First-principles data

compound & case & theory & remark & Bader electron transfer from the defect to the electrode & shortest interatomic distance from the Si atom to a bonded neighbor, O [Å] & Bader charge on Si [e] \\
\hline
Si_Hf in a stack of (010)-oriented m-HfO$_{2}$ between (001)-oriented TiN electrodes with an O excess of 7.5 nm⁻² & 3.4 Å from the electrode's outer plane at interface 1, in the monoclinic HfO2, at a site bonded to 7 O, 9.4×10¹³ per cm² & DFT (r2SCAN) & one site in one model; the defect moves or rebonds away from this site & 0.01 & 1.71 & 3.31 \\